Computed values

Q: What does hybrid DFT (HSE06) give for a sulfur atom occupying an oxygen lattice site (SO) in β-gallium oxide (charge +1, spin 1/2, on the O site with 3 Ga at a mean 1.91 Å, about C1 symmetry, nucleus: O with 3 Ga at 1.85 to 1.92 Å, 3.24 Å from the atom with the most spin) (remark: this charge is never the stable one)?
A: The ¹⁷O A_iso is -10.8 MHz, the anisotropic part b of the ¹⁷O hyperfine interaction (A∥ = a_iso + 2b) is -4.78 MHz, the ¹⁷O quadrupole coupling constant is 6.92 MHz, the η is 0.17, the Voronoi spin population of the atom is 0.029 electrons and the integrated s spin density inside the atomic PAW sphere is 0.001 electrons.

Q: What does one-shot HSE06 on r²SCAN+rVV10 orbitals and geometries give for a slab model of the orthorhombic Pca21 ZrO2 (001) surface (free-standing, 6 cation layers) (P ∥ c, 1×2 supercell of area 53 Å², 2 OH⁻/H⁺ adsorbate pairs on the +/− polar faces, 2 Sc on Zr sites plus 1 V_O, dopants in the first cation layer at the − face) (remark: not checked against measurements)?
A: The ΔE_sol for host + bixbyite Sc2O3 → Sc-doped host + monoclinic ZrO2 is -0.158 eV per Sc.

Q: What does B3LYP-D4/C-PCM with no outer waters give for aqueous [Cu(C4H5NO4)(H2O)2] (square pyramidal, doublet, ligand bound by 1 amine N and 2 carboxyl O; ligand, in any protonation state: L-aspartate)?
A: The minimum Cu–O_carboxyl bond distance is 1.954 Å, the longest Cu–O(carboxyl) bond length is 1.999 Å, the d(Cu–N_amine) is 2.211 Å, the length of the shortest Cu–OH₂ bond is 2.031 Å and the maximum Cu–O(water) bond length is 2.050 Å.

Q: What does DFT (r2SCAN) give for an O atom (bonded to 2 In and 1 Ga; 3.18 Å from the defect) at interstitial H (charge -1; as a hydroxyl; nearest metals Ga at 2.6 Å, Ga at 2.7 Å, In at 2.7 Å, In at 2.8 Å and In at 3.2 Å) in amorphous In-Ga-Zn oxide (In:Ga:Zn = 3:1:1) (remark: such values missed their lab check; a learned potential made the glass; metals trap two of the electrons, and in HSE06 such forms are almost never as stable as charge +1)?
A: The C_Q(¹⁷O) is 5.40 MHz and the quadrupole asymmetry parameter η is 0.26.

Q: What does ωB97X-D3(BJ) give for gaseous MnCp(CO)(CNMe) (name: carbonyl(cyclopentadienyl)(methyl isocyanide)manganese) (remark: a ground state's spin is unsure)?
A: The carbonyl ligand Hirshfeld spin population is -0.05 and the Hirshfeld spin population on the methyl isocyanide ligand is 0.07.

Task: estimate the DD-r²SCAN result for a titanium atom occupying a silicon lattice site complexed with interstitial carbon (Ti(Si)–C(i)) in 4H-silicon carbide (No. 186) (global-minimum configuration found for each charge state) (remark: not checked against measurements).
Answer: Ω_rel for q = -1 with EF at the valence-band maximum 17.3 Å^3, trace of the relaxation volume tensor for q = -1, EF at the CBM 16.8 Å^3, dE_f/dε_∥ ((001) biaxial strain, tension positive, charge state -1, EF = E_VBM) -591 meV/%, dE_f/dε for uniaxial stress ∥ [100] (ε > 0 in tension, q = -1, EF = E_VBM, min. over orientations) -301 meV/% and max ∂E_form/∂ε for [100] uniaxial stress, tension positive, maximum taken over orientations, charge state q = -1, εF = VBM -105 meV/%

Q: What does DFT (r2SCAN) give for a Zn atom (bonded to 4 O; 2.63 Å from the defect) at an O vacancy with one H 3.6 Å away (charge -1; as H on metal; the missing O was bonded to 2 In and 1 Ga; the metals nearest to the vacant site are Zn at 1.5 Å, In at 1.9 Å, Zn at 2.1 Å, Zn at 2.6 Å and Ga at 3.0 Å) in amorphous InGaZnO4 quenched at 270 K/ps (remark: such values missed their lab check; a learned potential made the glass; metals trap two of the electrons, and in HSE06 such forms are almost never as stable as charge +1; includes a lasting rearrangement of the glass)?
A: The ⁶⁷Zn quadrupolar coupling constant C_Q is 35.6 MHz and the quadrupole asymmetry parameter η is 0.43.

Task: estimate the harmonic transition-state theory on RPBE//rev-vdW-DF2 result for the reaction Cu(acac)* → Cu* + acac* on Al/Cu-terminated η2-CuAl(001) (axes b < c < a) (acac: acetylacetonate).
Answer: 200 °C forward rate constant, log10(k/s⁻¹) 12.6, 300 °C forward rate constant, log10(k/s⁻¹) 13.0, 400 °C forward rate constant, log10(k/s⁻¹) 13.1 and log10 of the reverse rate constant in s⁻¹ at 300 °C, per site at unit coverages 8.2